Compound; System; Functional; Remark; Saddle-point energy relative to the separated-reactant asymptote [eV]; Energy barrier for the back reaction from the adsorbed product complex [eV]
amorphous Si₃N₄ slab bearing 4.3 NH₂ and 4.3 NH per square nanometer of surface; etch step (*N)2(*NH)Si(NH2) + HF(g) + HF(g) → (*N)(*NH)SiF(NH2) + *NH + HF(g) (HF breaking the Si-N back bond (to *N), with a second HF as the proton's relay), Si site with initial Si-N bond lengths of 1.71, 1.71, 1.81 and 1.85 Å, cleavage of the 1.81 Å bond, 1.16 nm² surface cell; RPBE//r²SCAN+rVV10; "r2SCAN+rVV10 missed its lab check on barriers; a higher saddle may lie on the way; its edge-sharing tetrahedra may be unusually reactive; one patch of a glass that a learned potential made; one site of one small amorphous model; the surface is metastable, as it has a lower form"; 0.49; 1.36